Within HSE06, Sr₃InAlO₆ (strontium indium aluminum oxide) (R-3c, #167) is found to have a high-frequency dielectric constant of 3.55, a refractive index (RI) of 1.88, a birefringence of 0.075, a reflectance in the transparent region below the gap of 0.094 and an α_e of 16.3 Å³ per formula unit.